r²SCAN+rVV10 gives a shorted FeCAP made of (001)-oriented Pca21 Hf0.5Zr0.5O2 and (111)-oriented, titanium-terminated TiN electrodes (8 cation planes thick, ordered alloy, rock-salt TiN strained to fit the film, single domain, polarization counted from cubic fluorite, with Ga in place of all the outermost cations and 1/2 O removed for each outermost cation at its top interface, polarized toward the top interface) (remark: the same calculation in HSE06 missed its lab check; an interface reacted) an n-type Schottky barrier with polarisation pointing away from the interface of 1.00 eV, an electron barrier height for polarization directed toward the interface of 1.60 eV, a hole Schottky barrier height with polarization pointing away from the interface of 3.61 eV and an EF − EV at the interface that the polarisation points towards of 3.02 eV.